Calculated properties

Q: What does r2SCAN give for Ti2TaNb in F-43m?
A: The mean Bader charge (Ti) is 0.82 e, the mean Bader charge (Ta) is -1.06 e and the mean Bader charge (Nb) is -0.58 e.